Calculated properties

Crystal & System & Theory & Remark & Result \\
\hline
a-GaZnO (Ga:Zn = 1:5) & Zn atom (bonded to 4 O at 1.93 to 2.03 Å), pristine structure from quench run 7 & r2SCAN & such values missed their lab check; a learned potential made the glass & zinc-67 quadrupolar coupling C_Q 14.4 MHz; electric-field-gradient (EFG) asymmetry η 0.28 \\
otherwise uncovered (2×1) Si(001) with SB steps in the rebonded configuration & reaction SiH2CH3* → SiH2* + CH3* (decomposition of an adsorbed fragment; the group's CH3 moves to a surface Si atom that is two bonds from its site, and its Si atom bonds to a surface Si atom that is bonded to its site) at two neighbouring rebonded atoms at a step's foot (Si-SiH2CH3 and Si-H), in-plane supercell area 4.73 nm² & transition-state theory on HSE06-D3(BJ)//r²SCAN+rVV10 & r2SCAN+rVV10 missed its lab check on barriers; a bare dimer is flat rather than buckled in some state; its electronic state is in doubt; the steps were kept buckled, though a level form with spins is lower in some methods & log10 of the rate coefficient for crossing the barrier, in s⁻¹, at 400 °C 2.2; log10 of the rate coefficient for crossing the barrier, in s⁻¹, at 600 °C 4.4; log10 of the rate coefficient for crossing the barrier, in s⁻¹, at 800 °C 5.8; log10 of the rate coefficient for crossing the barrier, in s⁻¹, at 1000 °C 6.7 \\
Ga vacancy near the interface of SiO$_2$ on the polar faces of GaN & 3.3 Å deep in GaN, interface 1, Ga-face (0001) GaN/SiO$_2$ & HSE06 & one site in one model; one charge is only metastable; the defect moves or rebonds away from this site; this method missed its lab check & thermodynamic charge transition level ε(+4/+3) referenced to the GaN valence band maximum -0.20 eV \\
low-density a-InGaZnO$_4$ model with ρ = 5.53 g·cm⁻³ & O vacancy with one H 2.6 Å away (charge 0; as H on metal; the missing O was bonded to 4 In; the metals nearest to the vacant site are In at 2.1 Å, In at 2.2 Å, In at 2.6 Å, In at 2.7 Å and Ga at 3.6 Å) & HSE06 & not checked against measurements; a learned potential made the glass & energy with respect to the mean of the two adjacent charge states (positive means this state is never stable) 1.04 eV \\
interstitial H near the interfaces of the HfO$_2$/SiO$_2$ stack on Si(001) & 1.3 Å into the amorphous HfO$_2$ from interface 3, the second SiO$_2$/HfO$_2$ interface, bound to 1 oxygen atoms in charge +1, to 2 hafnium atoms in charge -1 & TASK & one site in one model; shallow levels aren't counted; includes a wider rearrangement of the stack & stable charge state q for E$_F$ = E$_V$ (Si) 1 e; stable charge state at the Si CBM -1 e \\
SiO2 on Si0.75Ge0.25(001) strained to Si & Si dangling bond (backed by two Si and one Ge, a model of the Pb1 centre) with added Cl near the interface, 1.0 Å into the Si0.75Ge0.25 from interface 1 & HSE06 & one site in one model; the site was built around H, so may be tight; a lower structure may be missing; its depth differs with its charge; not checked against measurements & ΔE$_{rxn}$ for passivation at E$_F$ = (E$_C$ + E$_V$)/2 of Si$_{0.75}$Ge$_{0.25}$ (molecular Cl$_2$ reservoir, negative = exothermic) -1.75 eV; passivation energy ΔE$_{pass}$ with HCl as precursor and 1/2 H$_2$ as by-product (negative = exothermic), E$_F$ at midgap of Si$_{0.75}$Ge$_{0.25}$ -0.77 eV \\
interface between SiO$_2$ and Si(001) in model 2 & Si dangling bond (backed by three Si, a model of the Pb1 centre) near the interface, 1.1 Å into the Si from interface 2, total charge +1, reaction: Si-H → H in one of that atom's back bonds & HISS & one path at one site in one model; the same calculation in HSE06 missed its lab check & reverse activation energy 0.48 eV \\
the aqueous oxidation of the Ge-Ge bond of Ge(GeH3)3-GeH3 (a cluster model of germanium) by H2O2 & 3 further explicit waters, etchant at 1 mol/L, one-step oxidation & LC-ωPBE-D3(BJ)/SMD//B3LYP-D4 & this method missed its lab check; ωB97M-V's barriers for Ge and SiGe are far above those from measured etch rates & common logarithm of the transition-state theory (TST) rate per bond per second in 1 molar etchant at 25 °C -21.6 \\
a-InGaO (In:Ga = 2:1) & Ga atom (bonded to 4 O; 3.53 Å from the defect) at interstitial H (charge -1; as H on metal; nearest metals In at 1.8 Å, In at 2.0 Å, In at 3.0 Å, In at 3.4 Å and Ga at 3.5 Å) & LAK on r²SCAN geometries & such values missed their lab check; a learned potential made the glass; usually not the lowest form at this charge; includes a lasting rearrangement of the glass & ⁷¹Ga quadrupolar coupling constant C_Q -12.8 MHz \\
bare alpha-Al$_2$O$_3$ (0001) & surface Al atom (bonded to 3 O, and to Si of the adsorbate; 0.5 Å above the adsorbate-free surface's top heavy atom) beside intact adsorbed SiH2, θ = 0.73 nm⁻² & r²SCAN+rVV10 & at best metastable, as a reacted form is lower & shortest Al–O bond 1.71 Å; longest Al–O bond 1.90 Å; Al–Si bond length to the adsorbate 2.32 Å \\
monoclinic P21/c HfO$_2$ co-doped with Ca (6.25%) and W (6.25%) on the cation sublattice & fully relaxed Hf$_{28}$Ca$_2$W$_2$O$_{64}$ supercell, one special quasi-random structure & r2SCAN & not checked against measurements & ε$_∞$ (mean) 4.65 \\
non-crystalline In–Ga–Zn oxide with [In]:[Ga]:[Zn] = 2:1:3 & O atom (bonded to 1 In and 2 Ga at 1.86 to 2.19 Å), pristine structure from quench run 5 & HSE06 on r²SCAN geometries & such values missed their lab check; a learned potential made the glass & ¹⁷O quadrupole coupling C_Q (eQV_zz/h) 5.36 MHz \\
single Mg adatom on monolayer MoTe$_2$ & - & HSE06+D3(BJ)//r²SCAN+rVV10 & the same calculation in r2SCAN+rVV10 missed its lab check on metal adatoms & energy of adsorption from the free atom (negative for stable adsorption) -0.487 eV \\
reaction Al(N(CH3)2)3* + Ni(tmeda)Cl2* → Al(N(CH3)2)3Cl* + Ni(tmeda)Cl* on Al-terminated NiAl(100) & tmeda: tetramethylethylenediamine & rev-vdW-DF2 & this method missed its lab check; a much lower path may exist & E$_a$ relative to separately adsorbed reactants 2.23 eV \\
reaction Hf(N(CH3)2)2Cp(NH)* → Hf(N(CH3)2)Cp(NH)* + N(CH3)2* on Hf/N-terminated HfN(100) & - & r²SCAN+rVV10//rev-vdW-DF2 & this method puts whole depositions too far uphill & reaction energy relative to isolated adsorbed species, without coadsorbate interactions -0.07 eV \\
amorphous Si$_3$N$_4$ surface with 4.3 F/nm² and 4.3 NH/nm² & etch step (*N)2SiF2 + ClF3(g) → (*N)SiF3 + *N(ClF2) (ClF3 breaking the Si-N back bond; once the site has reacted with 1 HF), Si site with initial bond lengths Si-F 1.58, 1.58 Å and Si-N 1.72, 1.74 Å, breaking the 1.72 Å bond, 1.16 nm² cell & HSE06-D3(BJ)//r²SCAN+rVV10 & its electronic state is in doubt; one patch of a glass that a learned potential made; one site of one small amorphous model; the surface is metastable, as it has a lower form & theoretical thin-slab energy gap at the reaction saddle point, taking surface states into account 0.43 eV \\